DFT results

rev-vdW-DF2 predicts that a single S interstitial in the interior of a freestanding, 2% biaxially tensile-strained 2H-WS2 monolayer (remark: the same atoms are lower as another defect; an unsure charge correction; such values missed their lab check) has a transition level above valence band (0/-2) of 1.96 eV, a transition level below conduction band (0/-2) of -0.51 eV and a transition level relative to the vacuum level (0/-2) of -3.91 eV.

r²SCAN gives an extra Ca atom in amorphous Si4O5N2 (mean over cells' lowest sites) (remark: not checked against measurements; a learned potential made the glass) a transition level above valence band (+2/0) of 2.02 eV.